When V_{Si}-S_{Si} in Si (q = +1, S = 1/2, approximate Cs symmetry) is calculated with r2SCAN on HSE06 geometries, the N↑ − N↓ summed over all S atoms is 0.01 electrons and the N↑ − N↓ summed over all Si atoms is 0.99 electrons.